Calculated properties

[r2SCAN+rVV10] CdI2-type HfS2, Co_Hf defect: nearest-neighbor Co-S distance (charge state 0) = 2.31 angstrom, off-center distance of the Co dopant, charge state 0 = 0.05 angstrom, nearest-neighbor Co-S distance (charge state -1) = 2.36 angstrom, off-center distance of the Co dopant, charge state -1 = 0.00 angstrom